Computed values

compound; system; method; remark; result
m-hafnia; Ba-C pair (Ba_Hf–C_O), charge +2, at a 3-fold site of O, C1 symmetry, local vibrational mode: the highest of 3, mainly a stretch of O-C; RPBE at r2SCAN's lattice; "its lab check passed, but had no case like this; the structure may be metastable in r2SCAN"; harmonic wavenumber 1309 cm-1
the aqueous cleavage of the Si-O bond of Si(OSi(OH)3)2(OH)-OSi(OH)3 (a cluster model of SiO2) by OH⁻; 3 further explicit waters, etchant at 1 mol/L, an alternative to the lowest path found, associative path; ωB97M-V/C-PCM//B3LYP-D4; this method missed its lab check; Gibbs energy barrier at 25 °C (largest rise from the reactants or any minimum reached first) 68.6 kJ/mol